First-principles data

r2SCAN+rVV10 run on single Cr adatom at a triangular-microfacet step edge (B step) on the (111) face of Al (remark: this method missed its lab check on metal adatoms; one such structure, met by chance) finished: adsorption energy from the free atom, once it has entered or rearranged the surface = -3.321 eV